- otherwise H-covered Si(110), band of the Ge-Si stretch of SiH2 bonded to Cl and Ge (mixed with the motion of the slab's own bonds; one mode per cell) at the reacting site after the step SiH2Cl2(g) → SiH2Cl* + Cl* (at two bonded surface atoms (bare Ge and bare Ge)), 1.3 nm² cell: r2SCAN+rVV10 (remark: the product may have lower forms; less sure, as it couples to atoms that were held) harmonic frequency 338 cm-1, harmonic wavenumber ν̃ of the deuterated analogue (D instead of H) 326 cm-1
- hydroxylated (101) face of α-cristobalite SiO$_{2}$ with 4.9 OH nm⁻² present as single silanols, band of the O-H stretch of OH bonded to Si (2 modes per cell) at the reacting site before the step O-H* + HfCp(NMe2)3 → O-Hf(C5H5)(NMe2)2* + HNMe2, 1.6 nm² surface cell: DFT (PBEsol) (remark: such values missed their lab check in r2SCAN+rVV10) harmonic vibrational frequency (intensity-weighted average) 3589 cm-1